vdW-DF-cx predicts that Hf4Mo (space group Fmmm) (remark: doubtful: it includes the strain energy of another functional's geometry) has a ΔE relative to R-3m of 96.53 meV per atom.